Calculated properties

formula  symmetry  case  method  remark  result
MoSi2  I4/mmm  dissolved Pd, rich limits set by the pure elements or spontaneous vacancies, ignoring other compounds  PBEsol on r2SCAN geometries  not checked against measurements; may not be converged with the cell's size; this route is in doubt  activation energy for interstitial diffusion at equilibrium under Mo-rich conditions, referenced to the most stable site 5.78 eV; activation energy for interstitial diffusion at equilibrium under Si-rich conditions, referenced to the most stable site 6.82 eV
W  Pm-3n, No. 223  Fe dissolved  r2SCAN meta-GGA  this method missed its lab check  equilibrium activation enthalpy of interstitial diffusion, with its most stable site as the zero of energy 5.48 eV